Task: estimate the r2SCAN meta-GGA result for MoFeB (Pnma).
Answer: E_form -0.33 eV/atom

Q: What does r²SCAN+rVV10 give for RhPS4 (P-1)?
A: The conduction-band effective mass is 1.20 m0.

Task: estimate the r2SCAN meta-GGA result for Na6BeS4 (No. 186).
Answer: conduction-band effective mass 0.41 m0

Q: What does r2SCAN meta-GGA give for Ni3PtN (No. 221)?
A: The avg. Bader charge (Ni) is 0.62 e, the avg. Bader charge (Pt) is -0.67 e and the avg. Bader charge (N) is -1.19 e.